crystal, space group, system, method, result
RbBSe3, "P21/c, no. 14", (100) plane strained biaxially by +1.6%, r²SCAN+D3(BJ), mean electron mass 1.04 electron masses
K2CO3, P63/mmc, +3% uniaxial strain along [0001], HSE06@PBE, calculated smallest direct gap 4.956 eV
GeHf5N8, "I-4, no. 82", -, DFT-PBE, energy of formation -1.1 eV per atom
BaSi2, "P6/mmm, no. 191", -, DFT-PBE, density of states within about 0.2 eV of the Fermi level 0.583 states/eV per atom
CaC2-II, -, -, DFT (LDA), energy relative to the I4/mmm structure -5.93 meV/atom
B2 ZnY, -, "under biaxial strain of +2% in the (111) plane, other dimensions fixed", DFT (LDA), lowest optical phonon at the zone centre (negative if imaginary) 135.5 cm⁻¹
MoTi2Hf2N5, "I4mm, no. 107", -, DFT-PBEsol, volume 10 Å³ per atom
MoTaC2, "R-3m, no. 166", -, PET-OMat-S (machine-learned potential), energy of formation -0.3 eV per atom